DFT results

At the HSE06@PBE level, trigonal Cd2BiAsS6 in P-31c, no. 163 shows a computed VBM–CBM gap of 0.8 eV.
At the HSE06@PBE level, a sheet of MoO3 shows a computed VBM–CBM gap of 3.5 eV.
Measurements on unstrained In2Te3 (sphalerite, high-temperature, F-43m) find a band gap of 1.0 eV (298 K, approximate). At the PBE+D3(BJ) level, Bi2Te3-type In2Te3 in R-3m (+1.2% biaxial strain in the (0001) plane) shows a computed VBM–CBM gap of 0.0 eV.
At the DFT-r2SCAN level, trigonal Cd2AsCl in P3m1, no. 156 (+1.2% (0001) biaxial strain) shows a computed VBM–CBM gap of 0.0 eV.